PBE0-D3(BJ)//ωB97X-D3(BJ) predicts that the dipolar dissociation (DD) channel e⁻ + SnH2(PH3) → H⁻ + [SnH(PH3)]⁺ + e⁻ (gas phase) (remark: not checked against measurements) has a thermochemical threshold Eth(0 K) of 8.43 eV.
B2GP-PLYP-D3(BJ)//ωB97X-D3(BJ) gives the gas-phase dissociative electron attachment e⁻ + InMe2(O2CH) → InMe2⁻ + O2CH (remark: not checked against measurements) a thermochemical threshold Eth(0 K) of 3.59 eV.